Calculated properties

With r²SCAN+rVV10//rev-vdW-DF2, we obtain for Al(MeCp)Cl adsorbed on Al-terminated D023-ZrAl3(110) (remark: the same calculation in rev-vdW-DF2 missed its lab check) a formation energy (against Al(s), CH4(g), HCl(g) and H2(g)) of 4.29 eV.
Calculations on one impact of a neutral 25 eV Xe atom on non-crystalline SiO2 with F, in reconstructed form (normal incidence, aim point 0.1 Å from the highest-lying Si, line–atom distances 0.89 Å (F, 0.8 Å above top) and 0.10 Å (Si, 0.4 Å below top), 0 K slab, depth = distance below the highest host atom, negative when above) with r²SCAN molecular dynamics (remark: one trajectory, not a mean; a learned potential made the glass) yield a distance from the projectile to its nearest atom (at 1.3 fs) of 3.63 Å, a distance from the projectile to its nearest atom (at 11.6 fs) of 3.03 Å, a distance from the projectile to its nearest atom (at 22.4 fs) of 2.44 Å, a distance from the projectile to its nearest atom (at 33.6 fs) of 2.08 Å, a distance from the projectile to its nearest atom (at 46.3 fs) of 2.37 Å and a distance from the projectile to its nearest atom (at 62.8 fs) of 2.03 Å.
Calculations on an ordered monolayer of the aminosilane C16H37NSi (O-H* + R-SiMe2(NMe2) → O-SiMe2R* + HNMe2, R = dodecyl) on hydroxylated monoclinic ZrO2(-111), with 4.5 bridging OH per nm² (2.25 molecules per nm², 1 per cell) with optB88-vdW on rev-vdW-DF2 geometries (remark: this kind of calculation missed its lab check; such changes were mostly too negative; includes a rearrangement of the surface) yield a change in work function on coating (the step in the vacuum level, with no band bending) of 0.14 eV.
Calculations on GaP (F-43m) with Te on 1.56% of the P sites (3.9×10²⁰ cm⁻³) (periodic array of neutral dopants, at the undoped r2SCAN lattice, no spin-orbit coupling) with LAK on r²SCAN geometries (remark: not checked against measurements; the sampled k-points may miss some valleys) yield a Fermi level above the conduction band edge (undoped host with as many electrons in jellium) of 0.138 eV.
Calculations on a Ga atom (in C4H10Ga; bonded to 2 C, and to 2 O of the surface) of the adsorbed product of the step O-H* + GaEt3 → O-GaEt2* + C2H6 on hydroxylated (-111) face of monoclinic-phase HfO2 bearing 2.3 terminal and 2.3 bridging OH groups per square nanometer (surface coverage 0.76 nm⁻²) with r²SCAN ΔSCF on r²SCAN+rVV10 geometries (remark: not checked against measurements; the product may have lower forms) yield a core-level Ga 2p3/2 binding-energy shift (relative to Ga bonded to 3 C in gaseous GaEt3) of -0.99 eV, an initial-state part of the Ga 2p3/2 shift (relative to Ga bonded to 3 C in gaseous GaEt3) of -0.10 eV and a final-state (screening) part of the Ga 2p3/2 shift (relative to Ga bonded to 3 C in gaseous GaEt3) of -0.89 eV.
With r²SCAN + T-matrix and Boltzmann transport, we obtain for Ba replacing In in rhombohedral ZnInGaO4 (space group R3m) (ordered structure, charge state -1, phonon-carrier scattering neglected, defect concentration 1×10²⁰ cm⁻³, directionally averaged) (remark: this method missed its lab check on dopants that give free carriers; the real, disordered material conducts heat much less well) a lattice thermal conductivity at 300 K (with only the defect's mass change) of 23.7 W/(m K).
With r2SCAN meta-GGA, we obtain for the C-F pair (C_Ge–F_i) in Ge (at the measured lattice, charge -1, C2v symmetry, atom: the defect's F, with 4 Ge and 1 C as neighbours) (remark: the cell may be too small) an on-site force constant (stiffest axis, with all other atoms held) of 4.08 eV/Å², an on-site force constant (middle axis, with all other atoms held) of 3.95 eV/Å² and an on-site force constant (softest axis, with all other atoms held) of 3.60 eV/Å².
With r2SCAN meta-GGA, we obtain for an ordered alloy with Si on 1 of 8 N sites in AlN (space group P63mc) (wurtzite structure, neutral Al8N7Si cell of symmetry P3m1) a mean lattice constant a (of the host's cell) of 3.205 Å, a mean lattice constant c (of the host's cell) of 5.199 Å and a magnetic moment of Si of 0.19 μB.
Calculations on the Ga-vacancy pair (Ga_Al–Vac_O) in α-Al2O3 (charge +1, spin 1/2, about C1 symmetry, nucleus: O with 3 Al at 1.84 to 1.97 Å and 1 Ga at 1.90 Å, 1.9 Å from the atom with the most spin) with DD-PBE0 on HSE06 geometries (remark: this charge is never the stable one) yield an isotropic ¹⁷O hyperfine coupling a of -19.8 MHz, an axial ¹⁷O hyperfine coupling b (A∥ = a + 2b) of -5.34 MHz, a quadrupole coupling eQVzz/h of ¹⁷O of 2.94 MHz and a net spin on the atom (in its Voronoi cell) of 0.031 electrons.
Calculations on an adlayer of dmap on Al/Cu-terminated θ-CuAl2(101) (1.41 nm² cell, dmap: 1-dimethylamino-2-propoxide) with rev-vdW-DF2 (remark: not checked against measurements) yield a mean formation energy per adsorbate (0.7 per nm², against CH4(g), H2O(g), NH3(g) and H2(g)) of 2.43 eV, a mean formation energy per adsorbate (1.4 per nm², against CH4(g), H2O(g), NH3(g) and H2(g)) of 2.69 eV, a mean formation energy per adsorbate (2.1 per nm², against CH4(g), H2O(g), NH3(g) and H2(g)) of 2.84 eV and a mean formation energy per adsorbate (4.3 per nm², against CH4(g), H2O(g), NH3(g) and H2(g)) of 3.27 eV.
Calculations on the Ga-Te pair (Ga_Si–Te_Si) in Si (energetically preferred configuration in each charge state) with HSE06 hybrid DFT (remark: a charge isn't stable at this strain) yield a change in formation energy at -2% biaxial strain in the (001) plane in the most favourable orientation (charge 0) of 175 meV and a change in formation energy at +2% biaxial strain in the (001) plane in the most favourable orientation (charge 0) of -284 meV.
With r²SCAN+rVV10//rev-vdW-DF2, we obtain for the reaction HCl* → Cl* + H* on Al-terminated γ-TiAl(110) precovered with 11.0 Cl per nm² (surface cell area 1.37 nm²) (remark: the same calculation in rev-vdW-DF2 missed its lab check on clean surfaces' barriers; the layer has a lower arrangement that the search missed; the surface itself rearranges; counts from the reactant's rearranged layer; the top may be too high, as its layer is in a higher form than the reactant's; may include a further rebuilding of the surface; the layer is metastable; the slab's lower magnetic state isn't used) an energy of the transition state relative to the gas-phase reactant of 2.05 eV and an energy of the transition state less that on the clean surface, both relative to the gas of 2.22 eV.